Ta₄Sc₂O₂Se₁₁ (P1̄) / r2SCAN+rVV10 / heat of formation: -1.43 eV atom⁻¹
Ag3GaBr4 (Pm-3m) / r2SCAN+rVV10 / mean atomic volume: 24.7 A^3/atom
L12 Zn₃Nb / PBEsol with the coupling to phonons / linear specific heat coefficient: 3.67 mJ/(mol K²)
CdKP (P6₃/mmc) / HSE06 hybrid DFT / calculated bandgap: 1.03 eV